First-principles data

Calculations on Rb$_2$SrTi$_2$O$_6$ in I4/mmm with DFT (r2SCAN) yield a magnetic moment of 0.00 μB per atom.